DFT results

1. reaction Pt(CH3)3(Cp)* → Pt(CH3)3* + (Cp)* on Si-terminated PtSi(011) (axes b < a < c) precovered with 2.5 H per nm², A = 1.58 nm²: harmonic transition-state theory on rev-vdW-DF2 (remark: this method missed its lab check on clean surfaces' barriers; the path may rise further; any barrier to entering the layer is left out; only an estimate, as no saddle converged; may be too fast, as any rise to the separated fragments isn't counted) log10 of the reactive sticking probability at 300 °C, assuming no blocking by the layer -1.1